Calculated properties

formula  space group  observed  method  result
LaNbO4  Cmc21, No. 36  LaNbO4 (C2/c): refractive index = 2.105 (at 589 nm, middle principal value)  r2SCANh, of the electrons alone, at long wavelengths  optical anisotropy Δn 0.077; n 2.172
Hf14Zr2C9  R-3m, No. 166  -  DFT-r2SCAN  intraband plasma frequency for a-axis polarisation 2.39 eV; b-axis plasma frequency 2.39 eV; c-axis plasma frequency 1.43 eV; plasma frequency anisotropy ω_p,mid/ω_p,min 1.7